{"compound": "TiFeSi2", "space_group": "Fm-3m", "method": "PET-OMat-S (machine-learned potential)", "lowest optical phonon at the zone centre (negative if imaginary) [cm⁻¹]": 73.25}
{"compound": "NbWTe4", "system": "nanosheet, +0.5% uniaxial strain in its plane, at right angles to a shortest lattice vector", "method": "r²SCAN", "density of states within about 0.2 eV of the Fermi level [states/eV per atom]": 0.595, "energy relative to the unstrained cell [meV/atom]": 0.155, "uniaxial stress, positive in tension [N/m]": 0.410}
{"compound": "D019 V3Sn", "method": "r2SCAN+rVV10", "density of states within about 0.2 eV of the Fermi level [states/eV per atom]": 1.154}
{"compound": "Ca2CoNi3", "space_group": "C2/m, #12", "system": "+3.6% uniaxial strain along [010], other dimensions held", "method": "HSE12", "theoretical band gap [eV]": 0.0}
{"compound": "VS3", "space_group": "P-1, #2", "method": "r2SCAN+D3(BJ)", "lattice constant a [Å]": 3.334, "lattice constant b [Å]": 4.845, "lattice constant c [Å]": 8.814, "density [g/cm³]": 3.461, "mean distance to the nearest neighbour [Å]": 2.195}
{"compound": "Ni2Ge", "space_group": "P63/mmc", "system": "-1.6% uniaxial strain along [11-20]", "method": "r²SCAN", "density of states within about 0.2 eV of the Fermi level [states/eV per atom]": 0.583, "energy relative to the unstrained cell [meV/atom]": 1.357, "uniaxial stress, positive in tension [GPa]": -2.158}
{"compound": "MgY2Se4", "space_group": "I-4", "system": "on the lattice of MgIn2Se4", "method": "PET-OMat-S+D3(BJ) (machine-learned potential)", "elastic constant C11 [GPa]": 46.09, "elastic constant C12 [GPa]": 47.00, "elastic constant C13 [GPa]": 44.74, "elastic constant C33 [GPa]": 45.48, "elastic constant C44 [GPa]": 9.84}
{"compound": "KO3Br", "space_group": "P21/m, #11", "method": "GGA-PBEsol", "lowest optical phonon at the zone centre (negative if imaginary) [cm⁻¹]": 45.23, "mean electronic relative permittivity": 2.605, "long-wavelength refractive index (mean over directions)": 1.614, "experimental value": "KO3Br (rhombohedral, R3m): refractive index = 1.68 (single crystal, at 589 nm, in the basal plane)"}
{"compound": "Ta2VCo3", "space_group": "P63/mmc, #194", "method": "MACE-MPA-0 (machine-learned potential)", "elastic constant C44 [GPa]": 58.71, "Poisson's ratio (Hill average)": 0.332, "longitudinal speed of sound in a polycrystal [km/s]": 5.103, "transverse speed of sound in a polycrystal [km/s]": 2.557, "elastic Debye temperature [K]": 361.2}
{"compound": "Pb5ZnSe6", "space_group": "C2/m", "system": "+1% uniaxial strain along [001]", "method": "GW (G₀W₀@HSE06)", "theoretical smallest direct gap [eV]": 1.118}
{"compound": "Sc3CoMn2", "space_group": "P4/mmm, #123", "method": "PBEsol+SOC", "net moment [μB/atom]": 0.7}
{"compound": "LaZrPd6", "space_group": "P4/mmm, #123", "system": "+0.75% uniaxial strain along [100]", "method": "r²SCAN", "lattice constant c [Å]": 8.207, "density [g/cm³]": 10.42, "mean distance to the nearest neighbour [Å]": 2.828, "shortest distance from Zr to its first shell of neighbours [Å]": 2.800, "longest distance from Zr to its first shell of neighbours [Å]": 2.905, "mean transverse strain [%]": -0.236}